HSE06 predicts that K2LiAlCl6 (space group Fm-3m) has a computed least direct gap of 5.53 eV and a computed band gap with spin-orbit coupling of 5.51 eV. HSE06 gives rhombohedral Rb3Pa3UN8 (space group R-3m) a computed least direct gap of 3.12 eV, a computed band gap with spin-orbit coupling of 2.57 eV and a computed least direct gap with spin-orbit coupling of 2.63 eV. HSE06 gives rhombohedral ZnMnSn2O6 (space group R3) a computed least direct gap of 2.13 eV and a computed band gap with spin-orbit coupling of 2.13 eV. HSE06 gives tetragonal RbCdSb (space group P4/nmm) a computed least direct gap of 0.19 eV and a computed band gap with spin-orbit coupling of 0.00 eV. HSE06 gives orthorhombic IrOF2 (space group Pca21) a computed least direct gap of 0.79 eV. HSE06 gives rhombohedral Rb6CuF12 (space group R-3) a computed least direct gap of 3.26 eV. r2SCAN+rVV10 gives triclinic AuAlTe2 (space group P1) a computed least direct gap of 1.37 eV and a computed band gap with spin-orbit coupling of 1.15 eV. r2SCAN+U predicts that Ag3UCl2F6 (space group C2/m) has a computed least direct gap of 1.91 eV and a computed band gap with spin-orbit coupling of 1.68 eV. HSE06 gives monoclinic Ba2TbWO6 (space group C2/m) (remark: 4f levels left out) a computed least direct gap of 0.95 eV. HSE06 gives NiCrO(PO4) (space group C2/c) a computed least direct gap of 4.02 eV. r2SCAN predicts that ErP5O14 (space group C2/c) (remark: 4f levels left out) has a computed least direct gap of 6.35 eV. HSE06 predicts that triclinic Ga23O27N5 (space group P1) has a computed least direct gap of 2.37 eV and a computed band gap with spin-orbit coupling of 2.37 eV. HSE06 gives triclinic (C4H6O4)(CH4N2S)2 (space group P-1) a computed least direct gap of 3.68 eV and a computed band gap with spin-orbit coupling of 3.66 eV. HSE06 gives AcAlWO6 (space group P-31c) a computed least direct gap of 4.49 eV, a computed band gap with spin-orbit coupling of 4.36 eV and a computed least direct gap with spin-orbit coupling of 4.36 eV. HSE06 predicts that Rb2AuSb (space group Cmcm) has a computed least direct gap of 1.67 eV, a computed band gap with spin-orbit coupling of 1.60 eV and a computed least direct gap with spin-orbit coupling of 1.60 eV. HSE06 predicts that Cs3CuCd2Cl9 (space group P-3m1) has a computed least direct gap of 1.31 eV.